Task: estimate the rev-vdW-DF2 result for ZnEt2 adsorbed on Ir(111), with a quarter layer of O in fcc hollows (2×2) (coverage 0.98 per nm², reacted: split into ZnC2H5 (on Ir) and C2H5 (on Ir), 1 Zn-C bond opened).
Answer: shortest C-Ir bond length between adsorbate and surface 2.15 Å